| compound | space group | system | method | remark | result |
|---|---|---|---|---|---|
| antipolar orthorhombic (Pbca) Hf0.5Zr0.5O2 with La on 6.25% of the cation sites and compensating vacancies on 1.56% of the O sites | - | clamped to the polar phase's (111) plane at -1% biaxial strain, in its own lowest orientation, one quasi-random Hf15Zr15La2O63 cell | DFT-LDA | not checked against measurements | pseudocubic short-axis length 4.979 Å; b_pc (a_pc ≤ b_pc ≤ c_pc) 5.035 Å; largest pseudocubic lattice parameter 5.202 Å |
| polar orthorhombic (Pca21) ZrO2 with Sc on 6.25% of the cation sites and compensating vacancies on 1.56% of the O sites | - | clamped to the polar phase's (111) plane at -3% biaxial strain, in its own lowest orientation, one quasi-random Zr30Sc2O63 cell | r2SCAN+rVV10 | - | unit-cell volume per cation site 32.77 Å³; (σ_xx + σ_yy)/2 with z along the plane normal, tensile positive -12.4 GPa |
| Be-substituted m-phase HfO2 (P21/c) with a Be cation fraction of 3.12% and a compensating O-vacancy fraction of 1.56% | - | stress-free, one quasi-random Hf31BeO63 cell | HSE | not checked against measurements | pseudocubic short-axis length 5.117 Å; b_pc (a_pc ≤ b_pc ≤ c_pc) 5.169 Å; largest pseudocubic lattice parameter 5.303 Å |
| SiH3 adsorbed on the bare (110) facet of Mo | - | coverage 0.89 per nm², reacted: split into SiH (on Mo) and 2 × H (on Mo), 2 Si-H bonds opened | r2SCAN+rVV10 | this method missed its lab check; other products may be lower | reactive adsorption energy from the gas (negative if exothermic) -4.90 eV |
| low-density a-InGaZnO4 model with ρ = 5.24 g·cm⁻³ | - | O atom (bonded to 2 Ga and 1 Zn; 3.30 Å from the defect) at interstitial H (charge -1; as a hydroxyl; nearest metals In at 2.6 Å, Zn at 2.6 Å, Ga at 3.0 Å, Ga at 3.0 Å and Ga at 3.1 Å) | r²SCAN | such values missed their lab check; a learned potential made the glass; metals trap two of the electrons, and in HSE06 such forms are almost never as stable as charge +1; the sign means little, as η is near 1 | ¹⁷O C_Q 3.97 MHz; η_Q 0.95 |
| bare RuAl(110) surface | - | surface Ru atom (bonded to 6 Al and 4 Ru, and to F of the adsorbate; level with the adsorbate-free surface's top heavy atom; one of 2 alike) beside reacted F2 (split into 2 × F (on Al and Ru)), coverage 1.00 per nm² | r2SCAN+rVV10 | other products may be lower | shortest Ru-Al bond distance 2.49 Å; longest Ru–Al bond 2.79 Å; length of the shortest ruthenium–ruthenium bond 2.80 Å; d_max(Ru–Ru) 3.16 Å; d(Ru–F_ads) 2.31 Å |
| baddeleyite-type hafnia | - | Cr at the Hf position, net spin 3 μB at charge -1 and 4 μB at charge -2 | HISS | such values missed their lab check | E_rel (q = -1, from the q = -2 geometry) 2.18 eV; E_rel (q = -2, from the q = -1 geometry) 1.53 eV |
| beta-silicon nitride | P6_3/m | Os at the Si position, net spin 1 μB at charge -3 and 2 μB at charge -4 | DD-r2SCAN | one charge is never the lowest (negative U); the spin is unsure; an unsure charge correction; such barriers missed their lab check, and real ones can be far lower | height of the crossing point above the initial-state minimum in the configuration coordinate diagram, electron capture at q = -3 0.08 eV; Marcus electron-capture barrier, q = -3 0.09 eV |
| Si (silicon) | - | Au-H pair (Au_Si–H_i), charge 0, spin 1, about Cs symmetry, nucleus: Si with 4 Si at 2.35 to 2.36 Å, 3.77 Å from the atom with the most spin, mean of 2 alike | PBEsol on HSE06 geometries | the ground state is unsure; the isotropic part lacks core polarization | isotropic hyperfine constant a(²⁹Si) -8.32 MHz; anisotropic part b of the silicon-29 hyperfine interaction (where A∥ = a + 2b) -2.06 MHz |
| rhombohedral YOF | R-3m | N on F's site | r2SCAN with HSE06 band edges | - | ZPL energy for electron capture by the -1 charge state 3.38 eV; d_FC (electron capture, initial charge state -1) 1.23 eV; mean phonon energy E_ph for capture of an electron by the -1 charge state 50 meV; lower limit of the Huang-Rhys parameter for electron capture at q = -1 24.6; classical activation energy for non-radiative electron capture by a centre of charge -1 0.95 eV; emission linewidth at 300 K for electron capture by the -1 charge state 0.67 eV |
| hydroxylated (101) face of α-cristobalite (SiO2) bearing 4.9 Q³ silanols per nm² | - | etch step (*O)3Hf(OH) + HF(g) → (*O)3HfF + H2O(g) (HF replacing OH; Hf in place of the reacting Si atom), 1.63 nm² cell | r2SCAN+rVV10 | the saddle covers only a later part of the step | change Δp in the outward component of the cell's electric dipole moment from the starting surface to the activated complex -0.08 e Å |
| N2 adsorbed on the bare (0001) facet of Ru | - | coverage 0.99 per nm², intact | rev-vdW-DF2 | - | shortest interfacial N-Ru bond, adsorbate N to substrate Ru 1.98 Å |